Simulation summary

GGA-PBEsol run on SnHgMg2S3Te [Imm2] finished: D(E) averaged from about 0.4 eV below to about 0.4 eV above EF = 0.145 states/eV per atom
DFT-LDA run on triclinic Y6Si2SbTe3 [P-1] finished: D(E) averaged from about 0.4 eV below to about 0.4 eV above EF = 0.258 states/eV per atom
BEEF-vdW run on Au5Sn [R32], Ir substituting for Au (next to 10 Au and 2 Sn), 1 in 20 (remark: doubtful) finished: D(E) averaged from about 0.4 eV below to about 0.4 eV above EF = 0.348 states/eV per atom
r2SCAN+rVV10 run on rhombohedral Ni4ZnO8 [R-3m] (remark: not the ground state) finished: D(E) averaged from about 0.4 eV below to about 0.4 eV above EF = 0.275 states/eV per atom, DOS spin polarization near EF = 10.65 %, max. atomic spin moment ms = 1.651 μB
GGA-PBEsol run on mitrofanovite Pt3Te4, point defect Ir(Pt) (next to 3 Pt and 3 Te), dopant: Ir, 16.7% finished: D(E) averaged from about 0.4 eV below to about 0.4 eV above EF = 0.392 states/eV per atom
DFT-LDA run on hexagonal Mg2Rh [P-62m], point defect Ag(Mg) (12-fold site), site fraction 1/18 finished: D(E) averaged from about 0.4 eV below to about 0.4 eV above EF = 0.373 states/eV per atom
GGA-PBEsol run on cubic NiHg4 [Im-3m], neutral point defect Hg(Ni), 25-atom supercell finished: D(E) averaged from about 0.4 eV below to about 0.4 eV above EF = 0.272 states/eV per atom
GGA-PBEsol run on cubic HfRhNiSn [F-43m], neutral point defect Hf(Ni), 32-atom supercell finished: D(E) averaged from about 0.4 eV below to about 0.4 eV above EF = 0.672 states/eV per atom
LDA+SOC run on 1T-NbS2 [P-3m1], Si substituting for S, 12.5% Si finished: D(E) averaged from about 0.4 eV below to about 0.4 eV above EF = 0.518 states/eV per atom
r²SCAN run on FeCo2PtNi4 [Pmmm] finished: D(E) averaged from about 0.4 eV below to about 0.4 eV above EF = 0.733 states/eV per atom, DOS spin polarization near EF = -63.05 %, max. atomic spin moment ms = 3.051 μB
HISS run on rhombohedral Hf2GaC [R-3m], neutral point defect V(Ga), 28-atom supercell finished: D(E) averaged from about 0.4 eV below to about 0.4 eV above EF = 0.271 states/eV per atom
r²SCAN run on C14 Be2W [P63/mmc], neutral H interstitial, 36-atom cell finished: D(E) averaged from about 0.4 eV below to about 0.4 eV above EF = 0.191 states/eV per atom
OFR2 run on orthorhombic FeCuIr4Al8 [Pmmm] finished: D(E) averaged from about 0.4 eV below to about 0.4 eV above EF = 0.385 states/eV per atom
r2SCAN+rVV10 run on orthorhombic Ni4Cu3Al7 [Amm2], point defect Zn(Ni) (site 3 of 4), dopant: Zn, 25% finished: D(E) averaged from about 0.4 eV below to about 0.4 eV above EF = 0.279 states/eV per atom
DFT-LDA run on TaW4N5 [Cm], neutral O interstitial, 30-atom cell finished: D(E) averaged from about 0.4 eV below to about 0.4 eV above EF = 0.382 states/eV per atom
SOGGA run on monoclinic Cu2SnTe3 [Cm] finished: D(E) averaged from about 0.4 eV below to about 0.4 eV above EF = 0.224 states/eV per atom
r²SCAN run on orthorhombic MgV4O10 [Amm2], point defect Cr(V) (8-fold site), dopant: Cr, 25% (remark: doubtful: the average over energy may be far from the value at the Fermi level itself, and can even change the other way) finished: D(E) averaged from about 0.4 eV below to about 0.4 eV above EF = 0.160 states/eV per atom
optPBE-vdW run on orthorhombic TaNb2Ge6 [C222], point defect Hf(Ta), site fraction 1/4 finished: D(E) averaged from about 0.4 eV below to about 0.4 eV above EF = 0.339 states/eV per atom
DFT-LDA run on tetragonal Zr6Pb2O [P4/mnc] finished: D(E) averaged from about 0.4 eV below to about 0.4 eV above EF = 0.738 states/eV per atom
N12 run on tetragonal Nb14ZnSn [P4/mmm], point defect W(Nb) (site 1 of 5), site fraction 1/28 finished: D(E) averaged from about 0.4 eV below to about 0.4 eV above EF = 1.077 states/eV per atom
GGA-PBEsol run on Sr3Pd4Sn7 [P-1], neutral Sn vacancy (5-fold site), 28-atom cell finished: D(E) averaged from about 0.4 eV below to about 0.4 eV above EF = 0.454 states/eV per atom
r²SCAN run on A15 Mo3Sn [Pm-3n], point defect Sc(Mo), site fraction 1/24 finished: D(E) averaged from about 0.4 eV below to about 0.4 eV above EF = 0.535 states/eV per atom
r²SCAN run on triclinic PtAgCu8Al2 [P1] finished: D(E) averaged from about 0.4 eV below to about 0.4 eV above EF = 0.267 states/eV per atom
GAM run on tetragonal Ti2MnPt2PdAl2 [P-4m2], neutral point defect V(Pt) (next to 4 Al, 4 Pd and 4 Ti), 32-atom supercell finished: D(E) averaged from about 0.4 eV below to about 0.4 eV above EF = 0.553 states/eV per atom